DFT results

PBEsol run on AlBSb2 in R3m, (11-20) surface, 8.0 Å film finished: ionization energy = 4.77 eV